## SnPd$_{8}$As$_{2}$ (C2/m, No. 12)
r2SCAN results
(ρλ)_max (worst transport axis): 18.1 ×10⁻¹⁶ Ω m²

## Ni$_{2}$BiSbO$_{6}$ (R3, No. 146)
r²SCAN+U shifted to the HSE06 gap results
refractive index extrapolated to infinite wavelength: 2.21
clamped-ion dielectric permittivity ε(∞): 4.88
refractive index at 589 nm: 2.29
static electronic birefringence: 0.033
birefringence at 589 nm: 0.028
reciprocal dispersive power: 20